Sc2Zn15Ga2 in R-3m
functional: r²SCAN
bulk resistivity times mean free path along the axis where the product is largest: 20.9 ×10⁻¹⁶ Ω m²